Computed values

crystal & symmetry & system & theory & remark & result \\
\hline
the gas-phase dissociation TiHF3 → TiHF2 + F & - & - & PBE0-D3(BJ)//ωB97X-D3(BJ) & not checked against measurements & bond dissociation energy (BDE) at 0 K 5.82 eV \\
gaseous CoF2Cl & - & name: chlorodifluorocobalt & binary-encounter-Bethe (BEB) theory on Hartree-Fock orbitals with an ωB97M-V threshold & not checked against measurements; Hartree-Fock's electronic state may differ from DFT's & maximum total electron ionization cross section σ$_{max}$ 7.06 Å²; electron energy at the ionization cross section maximum 100 eV \\
carbon-bridged OSG (SiCOH) with bridging CH$_{2}$:O = 1:3 (model Si$_{32}$C$_{16}$O$_{48}$H$_{32}$) & - & reaction Si-O + H2O → Si-OH + H-O of one molecule with one Si-O bond, at one 1.63 Å bond picked for a low transition state, with the attacked Si bonded to 3 O and 1 C, and the leaving O to 2 Si at an angle of 138° to the bond & r2SCAN on r2SCAN+rVV10 geometries & barely checked against measurements; the glass is a bond-switching model; probably about 0.2 eV too low, to judge by coupled cluster on molecules; the highest of 2 saddles & saddle-point energy (isolated molecule + pristine glass taken as zero) 0.94 eV; reaction barrier measured from the molecule's most stable state beside the bond 1.30 eV \\
amorphous oxide of In and Ga in the atomic ratio 1:5 & - & Ga atom (neighbours O at 1.85, 1.90, 1.99, 2.04 and 2.29 Å; H at 1.84 Å; nearest metal Ga at 2.77 Å; 1.84 Å from the defect) with the most spin in its sphere at an O vacancy holding two H (charge +1; as H2; the missing O was bonded to 3 Ga; nearest metals Ga at 2.2 Å, Ga at 2.2 Å, Ga at 2.5 Å, In at 3.5 Å and Ga at 3.7 Å) & HSE06 on r2SCAN geometries & a learned potential made the glass; it may ionize in a larger cell; this form is never the stable one in HSE06 & integrated s spin density within the atom's PAW sphere 0.068 electrons; p-projected spin density integrated over the atomic PAW sphere 0.062 electrons; local d spin magnetization in the PAW sphere 0.018 electrons \\
interstitial H in amorphous In-Ga-Zn oxide (In:Ga:Zn = 1:1:2) & - & 162-atom sample no. 2 & r2SCAN + transition-state theory & a learned potential made the glass; the activation energy is too high, to judge by measurements & log₁₀(D / cm² s⁻¹) at 100 °C for E$_{F}$ = E$_{CBM}$, including trapping at q = -1 -15.7; log₁₀(D / cm² s⁻¹) at 200 °C for E$_{F}$ = E$_{CBM}$, including trapping at q = -1 -13.0; log₁₀(D / cm² s⁻¹) at 300 °C for E$_{F}$ = E$_{CBM}$, including trapping at q = -1 -11.3; log₁₀(D / cm² s⁻¹) at 400 °C for E$_{F}$ = E$_{CBM}$, including trapping at q = -1 -10.0 \\
amorphous In-Ga-Zn oxide (In:Ga:Zn = 3:1:1) & - & O atom (bonded to 2 In and 1 Ga; 3.73 Å from the defect) at an O vacancy holding one H (charge -1; as H on metal; the missing O was bonded to 3 In and 1 Ga; nearest metals Ga at 1.4 Å, In at 2.0 Å, In at 2.5 Å, In at 3.6 Å and Ga at 3.9 Å) & LAK on r2SCAN geometries & such values missed their lab check; a learned potential made the glass; metals trap two of the electrons, and in HSE06 such forms are almost never as stable as charge +1 & electric quadrupole coupling constant C_Q of the O-17 nucleus 4.91 MHz \\
gaseous Sr(O2CH) & - & name: (formato)strontium & binary-encounter-Bethe (BEB) theory on Hartree-Fock orbitals with an ωB97M-V threshold & not checked against measurements & electron-impact TICS at 50 eV 8.80 Å²; electron-impact TICS at 70 eV 8.78 Å²; electron-impact TICS at 100 eV 8.28 Å²; electron-impact TICS at 200 eV 6.44 Å²; electron-impact TICS at 500 eV 3.79 Å²; electron-impact TICS at 1000 eV 2.30 Å² \\
ordered Hf$_{0.5}$Zr$_{0.5}$O$_{2}$ & P2$_{1}$ & substitutional W on the Zr site ($\mathrm{W_{Zr}}$), an ordered alloy & r2SCAN with HSE06 band edges & spin-orbit coupling matters here, and is left out; less sure for a partly filled d or f shell; the carriers may be the host's own; a charge may not be stable; the host's gap may be too narrow & ε(4-/3-) − E$_{v}$ 5.35 eV; E$_{c}$ − ε(4-/3-) 0.36 eV \\